DFT results

According to r²SCAN+SOC, a Se-on-Te substitution in Sc3As2Te [P63/mmc, No. 194] (1/8 substitution) (remark: doubtful: it includes the strain energy of another functional's geometry) has a substitution energy of -0.78 eV.